Calculated properties

Formula & Symmetry & Case & Method & Result & lab value \\
\hline
SnGeSi2O8 & P2/m & +2.4% biaxial strain in the (001) plane, other dimensions held & HSE06@PBE & theoretical minimum vertical band gap 3.357 eV & - \\
CsO$_3$Cl & P2$_1$/m, monoclinic & - & GGA-PBEsol & D$_{calc}$ 3.257 g/cm³; mean NN distance 1.823 Å; cell parameter a 5.175 Å; b-axis length 5.971 Å; lattice parameter β (conventional cell) 108.5 degrees; average Cs-site bond length (9 nearest neighbors) 3.203 Å & CsO3Cl (R3m): density = 3.57 g/cm³ \\
Li$_2$TaNbO$_6$ & R3, rhombohedral & +1.5% biaxial strain in the (11-20) plane & CHGNet 0.3.0 (machine-learned potential) & strain energy E$_s$ 2.861 meV/atom; mean biaxial stress (tension positive) 2.685 GPa & - \\
Y3BiO4Se2 & Amm2 & +1% biaxial strain in the (010) plane & GGA-PBE & electron effective mass 0.96 m0 & - \\